orthorhombic Co6TaTi5 (space group Cmmm), (010) surface, 6.3 Å thick film by MACE-MPA-0 (machine-learned potential) -> surface energy σ 1.9 J/m²